Computed values

PBEsol run on Cd2S3Sn4Te3 (space group Amm2) finished: E_form = -0.3 eV/atom